formula & symmetry & method & result \\
\hline
orthorhombic C3H7CdCl2NO2 & Pna21 & r2SCAN+rVV10 & average N Bader charge -1.13 e; average H Bader charge 0.26 e; average Cd Bader charge 1.28 e; average C Bader charge 0.65 e; average O Bader charge -1.28 e; average Cl Bader charge -0.67 e \\
orthorhombic TiCoB & Pnma & DFT (r2SCAN) & average Ti Bader charge 1.51 e; average Co Bader charge -0.49 e; average B Bader charge -1.01 e \\